Relaxed structures from a DFT study of Be on Al's site at the Al core of the 30° Shockley partial in AlAs (F-43m)

They can include metastable forms and reference structures, such as a clean host or a free molecule. Learned potentials proposed many of the starting structures, and made any amorphous part.

The defect in the dipole's cell (Al287As288Be, charge +2, net moment 1 μB), relaxed in r2SCAN:
576
Lattice="21.4726 -19.6914 0.9582 20.3661 19.6914 -0.876 0 0 16.0645" pbc="T T T"
As 12.512 9.415 -0.372
Al 14.845 10.233 -0.261
Al 28.769 10.231 -0.316
As 14.868 12.704 -0.251
As 17.216 6.142 -0.201
As 24.184 6.133 -0.162
Al 19.539 6.953 -0.166
Al 26.489 6.958 -0.215
As 19.511 9.411 -0.188
As 26.463 9.409 -0.229
Al 21.831 10.225 -0.18
As 21.832 12.683 -0.154
Al 17.205 13.511 -0.17
Al 24.146 13.499 -0.181
As 21.944 2.855 -0.076
Al 17.286 3.687 -0.129
Al 24.247 3.679 -0.095
As 17.265 15.976 -0.098
As 24.167 15.957 -0.111
Al 19.602 16.808 -0.064
Al 15.242 0.416 0.046
Al 22.079 0.401 0.05
As 12.996 -0.461 0.129
As 19.77 -0.415 0.059
Al 19.905 -2.87 0.174
Al 13.017 -2.924 0.281
Al 26.906 -2.875 0.25
As 29.338 -6.961 0.395
As 31.685 -3.611 0.397
Al 10.744 -6.308 0.461
Al 31.664 -6.105 0.487
As 10.779 -3.897 0.468
As 8.403 -7.02 0.589
Al 6.101 -2.904 0.705
Al 34.04 -2.851 0.795
As 6.145 -0.431 0.842
Al 3.906 0.442 0.943
As 41.241 -0.417 1.03
As 34.237 -0.385 1.132
Al 38.939 0.42 1.069
As 4.235 2.884 1.197
Al 6.596 3.682 1.269
As 6.652 6.143 1.373
Al 34.569 3.775 1.45
As 34.59 6.214 1.5
Al 8.999 6.926 1.557
Al 11.344 10.251 1.615
As 11.44 2.817 1.667
As 32.25 3.045 1.664
As 13.706 6.137 1.713
Al 29.949 7.011 1.66
As 29.941 9.452 1.676
As 9.594 -0.616 1.754
Al 13.764 3.677 1.79
As 27.659 6.154 1.788
Al 16.036 6.955 1.792
Al 23.02 6.951 1.845
As 16.018 9.418 1.76
As 22.991 9.407 1.826
Al 18.347 10.229 1.816
Al 25.303 10.223 1.787
As 18.36 12.692 1.84
As 25.297 12.677 1.812
As 18.459 2.862 1.903
As 25.414 2.859 1.92
Al 20.774 3.679 1.92
Al 27.701 3.702 1.855
As 20.706 6.135 1.852
Al 20.685 13.51 1.862
As 20.735 15.971 1.937
Al 23.057 16.803 1.923
Al 25.559 0.407 2.05
Al 21.077 -15.984 2.149
As 16.313 -0.414 2.109
As 23.262 -0.423 2.067
As 30.116 -0.426 2.061
Al 11.786 0.402 2.056
Al 18.617 0.41 2.068
Al 32.259 0.674 2.096
As 18.754 -16.815 2.178
As 21.142 -13.525 2.236
Al 23.468 -12.708 2.25
As 21.083 -3.691 2.19
Al 16.442 -2.87 2.214
Al 23.398 -2.878 2.2
Al 16.537 -12.676 2.295
As 16.534 -10.227 2.326
As 23.491 -10.247 2.282
Al 18.85 -9.415 2.282
Al 25.819 -9.436 2.33
As 18.825 -6.96 2.269
As 25.813 -6.973 2.306
Al 14.183 -6.162 2.348
Al 21.142 -6.147 2.255
As 14.143 -3.705 2.308
As 28.103 -3.692 2.295
Al 30.429 -2.867 2.348
Al 28.14 -6.159 2.379
Al 9.563 -3.017 2.393
As 30.494 -10.285 2.474
Al 11.894 -9.443 2.46
As 11.882 -6.999 2.494
As 32.837 -6.956 2.522
Al 7.24 -6.209 2.609
Al 35.181 -6.173 2.712
As 7.253 -3.759 2.663
Al 7.494 0.412 2.732
As 35.238 -3.704 2.783
Al 37.595 -2.894 2.88
As 2.829 -0.423 2.956
Al 0.538 0.422 2.999
As 37.812 -0.434 3.073
Al 35.543 0.416 3.115
As 7.817 2.821 3.263
As 35.682 2.877 3.413
Al 33.438 7.013 3.528
Al 10.187 3.586 3.608
As 10.18 6.07 3.595
As 12.511 9.41 3.646
Al 31.105 3.848 3.684
As 31.107 6.268 3.668
Al 12.509 6.932 3.699
Al 28.778 10.246 3.701
As 14.945 2.856 3.838
As 17.21 6.136 3.817
Al 26.495 6.967 3.799
As 19.511 9.412 3.828
As 26.47 9.419 3.786
Al 14.846 10.225 3.759
Al 21.833 10.229 3.836
As 14.868 12.695 3.773
Al 24.16 13.511 3.835
As 21.95 2.858 3.94
As 28.868 2.88 3.861
Al 17.275 3.677 3.892
Al 24.251 3.683 3.92
As 24.19 6.138 3.854
Al 19.535 6.951 3.852
As 21.842 12.691 3.862
Al 17.203 13.504 3.851
As 17.259 15.968 3.931
As 24.212 15.975 3.905
Al 19.592 16.8 3.959
As 19.806 -0.417 4.072
As 26.694 -0.429 4.095
Al 15.089 0.409 4.083
Al 22.104 0.405 4.066
Al 28.966 0.421 4.058
As 22.219 -16.811 4.151
Al 17.625 -15.975 4.204
Al 24.553 -15.985 4.169
As 17.612 -3.693 4.219
As 24.578 -3.699 4.23
Al 19.918 -2.872 4.191
As 12.75 -0.428 4.192
As 17.675 -13.518 4.287
As 24.625 -13.525 4.261
Al 19.993 -12.697 4.253
Al 26.96 -12.715 4.33
As 20.004 -10.239 4.287
Al 15.38 -9.42 4.346
Al 22.326 -9.425 4.287
As 15.357 -6.97 4.34
As 22.308 -6.966 4.272
Al 24.632 -6.159 4.3
Al 17.666 -6.148 4.279
Al 12.959 -2.882 4.301
Al 26.896 -2.882 4.271
As 13.072 -10.244 4.436
As 26.993 -10.248 4.35
As 29.34 -6.96 4.41
As 31.699 -3.616 4.408
Al 29.328 -9.44 4.458
Al 10.689 -6.145 4.486
Al 31.67 -6.114 4.501
As 10.645 -3.656 4.498
As 8.396 -6.995 4.606
Al 6.172 -2.902 4.717
Al 34.07 -2.887 4.786
As 6.424 -0.435 4.811
Al 4.081 0.411 4.933
As 34.379 -0.436 5.117
As 41.216 -0.426 5.067
Al 38.936 0.423 5.115
Al 32.237 0.678 5.079
As 4.261 2.867 5.205
Al 6.612 3.671 5.268
Al 34.591 3.781 5.441
As 6.66 6.136 5.378
As 34.597 6.217 5.516
As 32.284 3.026 5.649
Al 9.002 6.926 5.567
Al 11.344 10.251 5.631
As 11.396 2.787 5.708
As 13.694 6.118 5.734
Al 29.945 7.023 5.695
As 29.939 9.461 5.7
Al 13.74 3.652 5.816
As 27.657 6.157 5.804
Al 16.028 6.945 5.811
As 16.015 9.41 5.78
As 22.989 9.405 5.841
Al 18.345 10.224 5.833
Al 25.302 10.219 5.804
As 25.292 12.671 5.833
As 18.464 2.863 5.916
As 25.412 2.859 5.938
Al 20.778 3.679 5.935
Al 27.697 3.706 5.856
As 20.707 6.135 5.867
Al 23.021 6.95 5.86
As 18.361 12.688 5.859
Al 20.687 13.508 5.877
Al 23.061 16.808 5.928
As 20.739 15.971 5.951
As 16.332 -0.42 6.063
As 23.255 -0.423 6.102
As 30.258 -0.379 6.059
Al 18.63 0.41 6.054
Al 25.549 0.407 6.09
As 18.753 -16.811 6.198
Al 21.075 -15.979 6.17
As 21.083 -3.69 6.214
Al 16.442 -2.875 6.214
Al 23.398 -2.878 6.221
As 21.142 -13.521 6.254
Al 16.545 -12.674 6.31
Al 23.466 -12.699 6.268
As 16.536 -10.224 6.348
As 23.493 -10.239 6.299
Al 18.852 -9.414 6.301
Al 25.822 -9.43 6.348
As 18.825 -6.959 6.291
As 25.819 -6.965 6.322
Al 14.188 -6.166 6.348
Al 21.142 -6.147 6.275
As 14.144 -3.712 6.286
As 28.121 -3.679 6.307
Al 30.447 -2.84 6.348
Al 11.658 0.388 6.274
Al 11.895 -9.447 6.443
As 11.884 -7.004 6.44
Al 28.148 -6.151 6.394
As 30.495 -10.286 6.488
As 32.836 -6.957 6.54
Al 7.236 -6.221 6.64
Al 9.536 -3.013 6.631
Al 35.179 -6.175 6.734
As 7.231 -3.775 6.718
As 35.232 -3.702 6.81
Al 37.587 -2.89 6.905
As 2.855 -0.416 6.912
Al 0.558 0.421 6.988
Al 7.363 0.436 6.954
As 37.773 -0.425 7.109
Al 35.509 0.467 7.154
As 9.538 -0.607 7.254
As 7.778 2.855 7.3
As 35.677 2.906 7.431
Al 33.437 7.023 7.543
Al 10.165 3.604 7.638
As 10.172 6.084 7.613
Al 31.106 3.785 7.678
As 31.124 6.22 7.677
Al 12.506 6.936 7.716
As 12.511 9.414 7.662
Al 28.77 10.23 7.726
As 17.216 6.143 7.833
Al 26.489 6.959 7.819
As 19.511 9.411 7.846
As 26.463 9.409 7.804
Al 14.845 10.23 7.777
As 14.868 12.701 7.796
As 14.967 2.858 7.851
As 28.857 2.894 7.873
Al 17.285 3.688 7.904
Al 24.248 3.68 7.939
As 24.185 6.134 7.871
Al 19.539 6.953 7.867
Al 21.831 10.225 7.852
As 21.832 12.683 7.88
Al 17.204 13.509 7.868
Al 24.146 13.499 7.852
As 17.263 15.975 7.95
As 24.167 15.957 7.924
Al 29.039 0.458 8.04
As 21.945 2.856 7.958
Al 19.602 16.806 7.976
As 19.773 -0.414 8.096
As 26.762 -0.421 8.101
Al 15.241 0.416 8.078
Al 22.082 0.402 8.092
As 22.225 -16.812 8.164
Al 17.631 -15.971 8.226
Al 24.561 -15.987 8.176
As 17.595 -3.686 8.237
As 24.591 -3.692 8.245
Al 19.906 -2.869 8.208
As 12.995 -0.461 8.161
As 17.677 -13.515 8.305
As 24.628 -13.527 8.269
Al 19.996 -12.695 8.272
Al 26.965 -12.724 8.34
As 20.009 -10.238 8.304
Al 22.33 -9.423 8.305
As 22.315 -6.963 8.288
Al 24.638 -6.153 8.316
Al 17.656 -6.143 8.297
Al 13.017 -2.924 8.313
Al 26.913 -2.879 8.285
As 26.994 -10.255 8.365
Al 15.37 -9.414 8.363
As 15.342 -6.961 8.36
As 29.338 -6.962 8.426
As 31.685 -3.616 8.423
As 13.053 -10.221 8.452
Al 29.328 -9.444 8.474
Al 10.744 -6.308 8.495
Al 31.665 -6.115 8.519
As 10.779 -3.897 8.501
As 8.403 -7.02 8.626
Al 6.101 -2.904 8.738
Al 34.048 -2.895 8.813
As 6.144 -0.431 8.877
Al 3.905 0.442 8.98
As 34.316 -0.425 9.121
As 41.241 -0.419 9.08
Al 38.941 0.421 9.138
As 4.234 2.884 9.231
Al 6.596 3.682 9.302
As 6.652 6.143 9.406
Al 34.599 3.781 9.475
As 34.594 6.216 9.53
Al 32.263 0.664 9.633
Al 8.998 6.927 9.59
Al 11.343 10.253 9.648
As 11.44 2.817 9.699
As 32.275 3.043 9.695
As 13.706 6.137 9.746
Al 29.958 6.995 9.711
As 29.945 9.439 9.716
As 9.594 -0.616 9.786
Al 13.763 3.677 9.822
As 27.661 6.154 9.821
Al 16.036 6.955 9.826
As 16.018 9.418 9.797
Al 25.303 10.222 9.82
As 25.297 12.676 9.844
As 18.459 2.862 9.935
Al 27.699 3.705 9.889
As 20.706 6.135 9.884
Al 23.02 6.951 9.878
As 22.99 9.407 9.858
Al 18.347 10.229 9.85
As 18.36 12.692 9.877
Al 20.685 13.509 9.897
As 25.417 2.857 9.952
Al 20.774 3.679 9.953
As 20.735 15.97 9.975
Al 23.056 16.803 9.958
As 16.312 -0.414 10.141
As 23.282 -0.42 10.105
As 30.188 -0.408 10.121
Al 11.786 0.402 10.088
Al 18.616 0.41 10.101
Al 25.586 0.406 10.099
As 18.754 -16.813 10.22
Al 21.078 -15.983 10.187
As 21.088 -3.688 10.223
Al 16.442 -2.871 10.247
Al 23.404 -2.876 10.235
As 21.143 -13.524 10.271
Al 16.543 -12.675 10.328
Al 23.469 -12.706 10.283
As 23.493 -10.244 10.315
Al 18.852 -9.414 10.315
As 18.827 -6.959 10.301
As 25.817 -6.967 10.339
Al 21.144 -6.145 10.288
As 14.142 -3.706 10.341
As 28.115 -3.683 10.329
As 16.535 -10.226 10.358
Al 25.821 -9.433 10.363
Al 14.183 -6.164 10.381
Al 28.145 -6.154 10.412
Al 9.564 -3.016 10.426
Al 30.449 -2.873 10.388
As 30.493 -10.284 10.508
Al 11.895 -9.448 10.494
As 11.882 -7.003 10.526
As 32.833 -6.954 10.558
Al 7.24 -6.209 10.644
As 7.253 -3.759 10.696
Al 35.173 -6.16 10.754
As 35.216 -3.686 10.838
Al 7.496 0.412 10.764
Al 37.575 -2.887 10.919
As 2.827 -0.423 10.994
Al 0.536 0.421 11.044
As 37.739 -0.421 11.119
Al 35.461 0.454 11.219
As 7.818 2.821 11.295
As 35.67 2.902 11.464
Al 10.188 3.587 11.64
As 10.18 6.071 11.627
Al 33.439 7 11.567
As 31.124 6.205 11.705
Al 12.51 6.934 11.732
As 12.511 9.413 11.679
Al 28.78 10.242 11.735
Al 31.112 3.771 11.772
As 17.21 6.135 11.849
Al 26.495 6.966 11.834
As 26.47 9.418 11.818
Al 14.843 10.233 11.793
As 14.863 12.704 11.811
As 14.944 2.856 11.87
As 28.855 2.884 11.897
Al 17.275 3.676 11.924
As 24.19 6.137 11.885
Al 19.535 6.951 11.884
As 19.512 9.411 11.861
Al 21.833 10.228 11.868
As 21.843 12.689 11.894
Al 17.199 13.511 11.884
Al 24.161 13.51 11.867
As 24.214 15.974 11.937
As 21.95 2.857 11.971
Al 24.251 3.682 11.953
As 17.249 15.975 11.965
Al 19.585 16.802 11.991
As 19.808 -0.418 12.103
As 26.761 -0.419 12.132
Al 15.087 0.408 12.115
Al 22.107 0.404 12.096
As 22.218 -16.811 12.189
Al 17.621 -15.972 12.245
Al 24.552 -15.984 12.204
Al 19.919 -2.873 12.223
As 12.749 -0.429 12.224
Al 29.047 0.449 12.153
As 17.672 -13.515 12.323
As 24.625 -13.525 12.294
Al 19.992 -12.696 12.287
As 20.005 -10.237 12.32
Al 22.327 -9.422 12.32
As 22.312 -6.963 12.304
Al 24.637 -6.153 12.334
Al 17.665 -6.15 12.312
As 17.612 -3.695 12.25
As 24.589 -3.692 12.263
Al 12.958 -2.883 12.333
Al 26.911 -2.875 12.31
Al 26.959 -12.714 12.363
As 26.992 -10.248 12.383
Al 15.378 -9.425 12.38
As 15.356 -6.974 12.373
As 29.337 -6.959 12.444
As 13.07 -10.255 12.468
Al 29.326 -9.439 12.492
Al 10.689 -6.147 12.518
Al 31.664 -6.109 12.538
As 10.645 -3.658 12.531
As 31.686 -3.618 12.453
As 8.396 -6.999 12.639
Al 6.173 -2.901 12.749
Al 34.031 -2.813 12.832
As 6.427 -0.435 12.843
Al 4.086 0.411 12.965
As 41.187 -0.423 13.1
As 34.126 -0.342 13.13
Al 38.895 0.421 13.155
As 4.264 2.868 13.237
Al 6.614 3.672 13.3
As 6.661 6.137 13.41
Al 34.535 3.761 13.5
As 34.584 6.201 13.557
Al 9.003 6.928 13.599
Be 32.242 0.685 13.66
As 11.397 2.787 13.74
As 32.274 2.878 13.707
Al 29.955 7.003 13.725
As 29.943 9.445 13.727
Al 11.344 10.256 13.664
Al 13.741 3.652 13.848
As 13.694 6.119 13.766
As 27.658 6.157 13.836
Al 16.028 6.945 13.842
As 16.015 9.41 13.809
Al 25.302 10.218 13.836
As 18.464 2.862 13.948
Al 27.693 3.707 13.903
As 20.707 6.134 13.898
Al 23.021 6.949 13.891
As 22.989 9.405 13.873
Al 18.345 10.225 13.864
As 18.362 12.688 13.887
As 25.292 12.67 13.865
Al 20.687 13.508 13.908
As 25.41 2.856 13.969
Al 20.778 3.679 13.966
As 20.74 15.97 13.979
Al 23.061 16.808 13.958
As 16.331 -0.421 14.093
As 23.262 -0.423 14.126
As 30.348 -0.339 14.133
Al 18.628 0.409 14.083
Al 25.56 0.403 14.112
As 18.745 -16.814 14.237
Al 21.068 -15.98 14.204
As 21.084 -3.691 14.245
Al 16.442 -2.876 14.245
As 21.139 -13.522 14.287
Al 16.532 -12.684 14.347
Al 23.464 -12.699 14.3
As 23.493 -10.238 14.331
Al 18.847 -9.418 14.334
As 18.824 -6.962 14.323
Al 21.141 -6.149 14.307
As 14.143 -3.714 14.318
As 28.131 -3.668 14.345
Al 23.399 -2.879 14.252
Al 11.659 0.388 14.307
As 16.531 -10.232 14.381
Al 25.822 -9.427 14.381
As 25.822 -6.961 14.355
Al 14.187 -6.169 14.38
Al 28.151 -6.141 14.429
Al 30.452 -2.798 14.394
As 30.495 -10.284 14.52
Al 11.895 -9.452 14.475
As 11.884 -7.008 14.471
As 32.834 -6.952 14.574
Al 7.235 -6.22 14.67
As 7.231 -3.774 14.749
Al 9.537 -3.013 14.663
Al 35.169 -6.146 14.763
As 35.209 -3.668 14.84
Al 37.567 -2.876 14.934
As 2.855 -0.416 14.938
Al 0.557 0.421 15.009
Al 7.365 0.437 14.986
As 37.693 -0.409 15.137
Al 35.392 0.462 15.167
As 9.54 -0.607 15.286
As 7.779 2.856 15.332
As 35.658 2.899 15.474
As 10.172 6.084 15.645
Al 33.428 7.02 15.579
Al 10.165 3.605 15.67
Al 31.115 3.756 15.689
As 31.121 6.201 15.71
Al 12.507 6.937 15.748
As 14.968 2.858 15.883
As 28.853 2.89 15.908
Al 29.033 0.447 16.044
As 26.748 -0.419 16.129
As 22.226 -16.812 16.193
Al 24.561 -15.986 16.207
Al 17.609 -15.977 16.26
As 17.671 -13.52 16.339
As 24.628 -13.527 16.301
Al 19.989 -12.698 16.304
As 20.006 -10.24 16.336
Al 22.327 -9.425 16.337
As 22.313 -6.966 16.32
Al 24.636 -6.154 16.348
Al 17.655 -6.145 16.329
As 17.594 -3.688 16.268
As 24.587 -3.694 16.277
Al 26.965 -12.724 16.372
As 26.995 -10.255 16.397
Al 15.367 -9.417 16.396
As 15.341 -6.963 16.392
As 13.05 -10.224 16.486
Al 29.328 -9.441 16.506
